Calculated properties

Sc3CoCu2 (110) surface (space group P4/mmm, no. 123), 8.9 Å thick layer by PBEsol → DOS within ~0.2 eV of EF 0.778 states/eV per atom, largest local magnetic moment (spin contribution) 0.000 μB
RbKS (110) surface (space group Pnma, no. 62), 10.6 Å thick layer by HSE06 → calculated minimum direct band gap 2.400 eV
Ti6Bi2N, thin (0001)-oriented layer, approximately 14 Å thick, indexed in the unit cell of the ordered structure by PBEsol → DOS within ~0.2 eV of EF 1.235 states/eV per atom
diiron silicide (Fe2Si) (space group P-3m1, no. 164), Pb substituting for Si, 1 in every 12 substituted by HSE06 (remark: doubtful: it includes the strain energy of another functional's geometry) → ΔE_sub 0.86 eV
Eu2O2S (11-20) surface (space group P-3m1, no. 164), 7.7 Å thick layer by HSE06 (remark: doubtful) → electron affinity χ 3.35 eV
ScHf2Zn9, thin (100)-oriented layer, approximately 8 Å thick, indexed in the unit cell of the ordered structure by PBEsol → DOS within ~0.2 eV of EF 0.623 states/eV per atom
Ba2Nb5O9 (space group P4/mmm, no. 123), N substituting for O (site 4 of 4), 1 in every 18 substituted by SevenNet-l3i5 (machine-learned potential) → ΔE_sub 2.61 eV
BeZnTe2 (010) surface (space group Pna21, no. 33), 12.4 Å thick layer by MACE-MPA-0+D3(BJ) (machine-learned potential) → surface energy 0.47 J/m^2
Ga3P2As (space group P3m1, no. 156), Sn substituting for Ga (site 2 of 6), 1 in every 24 substituted by M06-SX → calculated energy of the lowest unoccupied state relative to the highest occupied state 0.000 eV
FrTl2Cl3 (100) surface (space group I4/mmm, no. 139), 9.4 Å thick layer by r²SCAN → IP 5.45 eV
Rb2SbF5 (space group Cmcm), Mg substituting for Sb, 1 in 4 by r²SCAN → ΔE_sub -1.85 eV
Be2SnSiP4 (space group I-4) by PBE0 → calculated largest eigenvalue gap in the neighborhood of the Fermi level 2.310 eV, calculated energy of the lowest unoccupied state relative to the highest occupied state 2.310 eV